Simulation summary

Compound  Symmetry  Theory  Remark  Energy relative to the composition-weighted average of IrSbS and IrAsS in their P213 forms [meV/atom]
Ir4SbAs3S4  R3  rSCAN  doubtful: it includes the strain energy of another functional's geometry  26.20